Computed values

Within r2SCAN on HSE06 geometries, Tc on Al's site in wurtzite AlN [P63mc] (charge +2, spin 1, about C3v symmetry, nucleus: Al with 4 N at 1.86 to 1.96 Å, 3.18 Å from the atom with the most spin, mean of 6 alike) is found to have a quadrupole coupling eQVzz/h of ²⁷Al of 7.76 MHz and a net spin on the atom (in its Voronoi cell) of 0.010 electrons.
A C–Zn defect pair (CO–ZnAl) in alpha-Al2O3 [R-3c] (charge 0, spin 1/2, about C1 symmetry, nucleus: Al with 5 O at 1.80 to 2.03 Å and 1 C at 2.00 Å, 2.0 Å from the atom with the most spin) was studied in PBEsol on HSE06 geometries (remark: this charge is never the stable one; the sign means little, as η is near 1), where its quadrupole coupling eQVzz/h of ²⁷Al equals 6.37 MHz.
Within DD-PBE0 on HSE06 geometries, Al on Hf's site next to Ta on Hf's site in HfO2 [Pca21] (charge +1, spin 1/2, about C1 symmetry, nucleus: Al with 6 O at 1.91 to 1.99 Å, part of the defect, 1.95 Å from the atom with the most spin) (remark: the electron may be partly the host's own) is found to have a quadrupole coupling eQVzz/h of ²⁷Al of 3.22 MHz and a net spin on the atom (in its Voronoi cell) of -0.009 electrons.